First-principles data

According to DFT (r2SCAN), LuNi3Cu2 (10-11) [R3m] (NSP calculation) has a surface energy of 1.93 J/m2.
At the DFT (r2SCAN) level, RhPt3Sb4 (11-20) [P-3m1] shows a surface energy of 0.80 J/m2.
According to r2SCAN+rVV10, YBO3 (10-17) [R-3c] has a surface energy of 1.27 J/m2.
According to r2SCAN+rVV10, the (10-11) surface of YO [R-3m] has a surface energy of 1.25 J/m2.
According to DFT (r2SCAN), La6Rh5 (10-10) [P-31m] has a surface energy of 0.98 J/m2.
At the r2SCAN+U+rVV10 level, CuReO4 (010) [Cmcm] shows a surface energy of 0.33 J/m2.
According to DFT (r2SCAN), Cu15TaNb4S20 (01-15) [R3m] has a surface energy of 0.52 J/m2.
At the DFT (r2SCAN) level, Ba10V6O25 (10-11) [P-6] shows a surface energy of 0.60 J/m2.
According to r2SCAN+rVV10, CsNdSe2 (0001) [P6_3/mmc] has a surface energy of 0.50 J/m2.
According to DFT (r2SCAN), the (010) surface of Ag12Cu4SbBr15 [Fmm2] (remark: perhaps lowered by a distortion) has a surface energy of 0.04 J/m2.
At the DFT-LDA level, the (001) surface of TiNb3Re2B4 [Amm2] shows a surface energy of 3.84 J/m2.
According to DFT (r2SCAN), Fe6CuAlC (111) [F-43m] has a surface energy of 2.13 J/m2.
At the DFT (r2SCAN) level, Ni2Al5Ge (10-1) [P2_1/m] (NSP calculation) shows a surface energy of 1.23 J/m2.
According to DFT (r2SCAN), MnAu5In (111) [Cm] has a surface energy of 0.91 J/m2.
At the DFT (r2SCAN) level, Ta3SiC2 (10-12) [P6_3/mmc] shows a surface energy of 2.04 J/m2.
According to DFT (r2SCAN), PrRhSi (001) [P4/nmm] has a surface energy of 0.50 J/m2.